SevenNet-0+D3(BJ) (machine-learned potential) run on rhombohedral ScAl3O6 (R3, No. 146), N_O (site 1 of 2), site fraction 1/24 finished: substitutional energy = 5.22 eV
r²SCAN run on tetragonal zirconium dioxide, Ti_Zr, site fraction 1/8 finished: substitutional energy = 1.44 eV
MACE-MPA-0 (machine-learned potential) run on sulvanite (Cu3VS4), Sn_V, site fraction 1/4 finished: substitutional energy = 3.78 eV
r²SCAN run on TaNb3C4 (Pmm2), V substituting for Ta, 1 in 4 (remark: doubtful: it includes the strain energy of another functional's geometry) finished: substitutional energy = 0.62 eV